| compound | case | theory | remark | result |
|---|---|---|---|---|
| third transition state for Si–N bond cleavage by aqueous NH₃ in the silicon nitride cluster model Si(OH)₃-NHSiH₃ | 3 further explicit waters, etchant at 1 mol/L, associative path; at this point: Si-N forms | B3LYP-D4/C-PCM | - | Si(central)–N(leaving) bond length 1.974 Å; imag. freq. (abs. value) 136 cm⁻¹; forming Si–N bond distance 2.722 Å; forming bond–leaving group bond angle 83 ° |
| first transition state in the aqueous cleavage of the Si-O bond of Si(OSiH3)F2-OSiH3 (a cluster model of SiO2) by NH2OH (by its O) | 3 further explicit waters, etchant at 1 mol/L, associative path; at this point: Si-O forms | ωB97M-V/SMD//B3LYP-D4 | - | Wiberg bond index (WBI) for the Si-O bond to the departing group 0.75; IAO atomic charge at the Si centre 2.02 e; partial charge on the leaving oxygen from intrinsic atomic orbital analysis -1.01 e; forming-bond Si–O Wiberg index 0.18 |
| aqueous Si–N bond cleavage in SiF₃-NH₂ (Si3N4 cluster model) by H2O with the assistance of H₃PO₄ | associative pathway, 3 additional explicit waters, etchant concentration 1 mol/L | PBE0-D3(BJ)/SMD//B3LYP-D4 | this method missed its lab check; in ωB97M-V/SMD it lies below a neighboring minimum, so is no barrier from that side | Gibbs free energy of TS2 (2 H transfers) relative to the separated reactants at 25 °C 14.6 kJ mol⁻¹ |
| reaction Mo((CH3)3CN)2(N(CH3)2)2* → Mo((CH3)3CN)2(CH3NCH2)(N(CH3)2)* + H* on Mo(110) precovered with 2.3 (CH3)3CN per nm² | in-plane cell area 1.75 nm² | r2SCAN+rVV10//rev-vdW-DF2 | the same calculation in rev-vdW-DF2 missed its lab check on clean surfaces' barriers | barrier height from the adsorbed reactant to the transition state 0.39 eV; energy of the activated complex relative to the reactant in the gas phase -1.79 eV; transition-state energy relative to that on the clean surface, both referenced to the gas phase 3.04 eV |